Calculated properties

crystal, symmetry, functional, result, measured
CdBeF4, I41/amd, r2SCAN, volume 11.8 Å³/atom, -
CdIn2Te2O10, P42/mnm, HSE06+D3, calculated band gap 2.37 eV, -
Hg2GeO4, I4_1/a, r2SCAN+rVV10, net moment 0.00 μB/atom, -
Y3BiO4Br4, Pmm2, r2SCAN, volume 21.3 Å³/atom, -
RbYS2, P-3m1, r2SCAN+rVV10, density 3.63 g/cm³; energy above competing phases 45 meV/atom; cohesive energy 4.97 eV/atom, -
dissolved hydrogen in copper containing 100 parts per million zirconium at 150 °C, -, our DFT code (LDA), migration barrier 0.406 eV; trap's binding energy 0.107 eV, -
"MOS stack (gate TiC, dielectric 2.5 nm HfO2, IL 0.7 nm SiO2) with 3 Al and 1 Ga at the contact plane and 3 N at the O plane", -, VASP (PBE), threshold voltage 0.588 V; log10 of the gate leakage -8.92 A/cm²; effective work function 4.80 eV, -
CsCl-type CoBe, -, PBE, energy of formation -0.30 eV/atom, -
CeNiGa2, Cmcm, r2SCAN, largest atomic moment 0.85 μB; magnetisation 0.01 T; size of the spin polarisation at Fermi level 0.0 %; lead of parallel spins over the best other order -4 meV per magnetic atom, -
"GaP containing 10^18.3 Be atoms/cm³, grown at 900 °C and anion richness 0.6 (0 = anion-poor, 1 = anion-rich)", -, VASP (PBEsol with hybrid band edges), log10 of the holes per cm³ 18.19; acceptor level 0.0392 eV; log10 of the compensating charge per cm³ 16.25; supersaturation -0.403 eV, -
AcCuSe2, P21/c, HSE06, calculated band gap 1.77 eV, -
Sc2Rh5B2Te, P4/mbm, PBEsol, net moment 0.00 μB/atom, -
BaSiP2, I-42d, r2SCAN, density 3.82 g/cm³; cohesive energy 4.21 eV/atom, -
NaMgSb, P4/nmm, r2SCAN+rVV10, energy of formation -0.64 eV/atom, -
FeTiTe, F-43m, HSE06, calculated band gap 2.03 eV, -
CaPb2F6, P-3, r2SCAN+rVV10, energy of formation -3.12 eV/atom, -
PrAlSi, I4_1md, r2SCAN, density 4.92 g/cm³; energy above competing phases -66 meV/atom; states at Fermi level 0.06 per eV per atom, -
Cu on Ga in CHA-type silica with 1 Ge, -, our DFT code (PBE-D4), binding of CO 151 kJ/mol; binding of CO2 41.3 kJ/mol; density 1.82 g/cm³; largest sphere that passes 3.1 Å, -
"SnO containing 10^18.7 Li atoms/cm³, grown at 520 °C and anion richness 1 (0 = anion-poor, 1 = anion-rich)", -, VASP (PBEsol), log10 of the holes per cm³ 19.37; acceptor level 0.0606 eV; log10 of the solubility per cm³ 19.41; supersaturation -0.139 eV, -
TlGeIO6, P312, r2SCAN, volume 15.6 Å³/atom, -
MoNiAs, Pnma, r2SCAN, density 9.44 g/cm³; energy above competing phases 78 meV/atom; cohesive energy 4.56 eV/atom; states at Fermi level 0.50 per eV per atom, -
BaAl2Ge2, I4/mmm, PBE, calculated band gap 0.00 eV, -
BaLaSnS, Cmcm, r2SCAN, net moment 0.00 μB/atom, -
Ba3PH3, R-3c, r2SCAN, net moment 0.00 μB/atom, -
TlAsO3, Pbcm, HSE06, calculated band gap 3.68 eV, -
Co2AlSi2, P-3m1, the RPA on formation and cohesion (on PBEsol's orbitals), cohesive energy by the RPA 4.52 eV per atom, -
"NiSi2 on Si, type B, 1/3 P in plane 0, doped to 3 × 10²⁰ cm⁻³", -, our DFT code (PBE), electron barrier 0.222 eV; work of separation 2.14 J/m²; Fermi level's depth in the slab's own bands 0.00 eV; log10 of the p-type contact resistivity -8.76 Ω cm², -
Si dimer terminated by F on the left atom and CN on the right at a strain of +1%, -, PBE, strain and crowding energy 0.36 eV per dimer; ionisation energy 7.60 eV, -
NpOSe, P4/nmm, r2SCAN, mean surface energy of the equilibrium shape 0.59 J/m²; share of the equilibrium shape on its main form of face 64 %; elongation of the equilibrium shape 1, -
cubic CsSnCl3, -, r2SCAN+rVV10, density 3.53 g/cm³; energy above competing phases 27 meV/atom; cohesive energy 3.33 eV/atom, "CsSnCl3 (monoclinic, P21/c): density = 3.46 g/cm³ (single crystal, X-ray density)"
Na5ICl4, I4/m, r2SCAN, electronic permittivity by r2SCAN 2.57, -
Mo5B2Sb, I4/mcm, r2SCAN+rVV10, energy of formation -0.12 eV/atom, -